| Formula | System | Functional | Remark | Harmonic vibrational wavenumber ν̃ [1/cm] |
|---|---|---|---|---|
| a-InGaZnO4 (6.9 OH/nm²) | band of the bend of OH bonded to Ga and In (the highest in wavenumber of 3 such; one mode per cell) at the reacting site before the step O-H* + O-AlMe2* → (O)2AlMe* + CH4 (earlier: AlMe3 monomer binds at O-H and loses Me as CH4), 1.2 nm² cell | rev-vdW-DF2 | such values missed their lab check in r2SCAN+rVV10; one small patch, and a learned potential made the glass | 1029 |
| β-Si3N4(0001) with 6.0 NH2 and 6.0 NH per nm² | band of the N-H stretch of weakly hydrogen-bonded NH bonded to two Si (one mode per cell) at the reacting site after the step N-H* + HfCl4 → N-HfCl3* + HCl, 1.5 nm² cell | rev-vdW-DF2 | such values missed their lab check in r2SCAN+rVV10; the product may have lower forms | 3389 |